First-principles data

| Formula | Symmetry | Case | Theory | Remark | Result |
|---|---|---|---|---|---|
| intermetallic Pt2CuAl2 | No. 156 | - | DFT (PBEsol) | - | resistivity times mean free path, ρλ (in the basal plane) 8.220 10⁻¹⁶ Ω m²; resistivity times mean free path, ρλ (along c) 16.23 10⁻¹⁶ Ω m²; Poisson's ratio (Hill average) 0.406; longitudinal speed of sound in a polycrystal 4.402 km/s; transverse speed of sound in a polycrystal 1.753 km/s; elastic Debye temperature 237.2 K |
| intermetallic MgScZn2 | No. 225 | - | hybrid DFT (HSE06) | - | volume 18 Å³/atom |
| barium magnesium arsenide (BaMg8As6) | No. 148 | - | DFT-LDA | doubtful: it includes the strain energy of another functional's geometry | formation energy -0.7 eV/atom |
| HgZnSeTe | No. 160 | - | DFT (r2SCAN) | - | lowest optical phonon at the zone centre (negative if imaginary) 18.40 cm⁻¹ |
| FeGeO3 | No. 51 | - | rVV10 | - | lowest optical phonon at the zone centre (negative if imaginary) 18.87 cm⁻¹ |
| ZrRhCoAl | F-43m | - | DFT (PBEsol) | not the ground state | formation energy -0.7 eV/atom |
| Hf3S2Se2Te2 | No. 156 | under biaxial strain of -0.75% in the (0001) plane | rVV10 | without LO-TO splitting | highest zone-center phonon frequency 283 cm-1 |
| manganese telluride (MnTe) | No. 136 | - | MS-B86bl | not the ground state | net magnetic moment 2.5 μB/atom |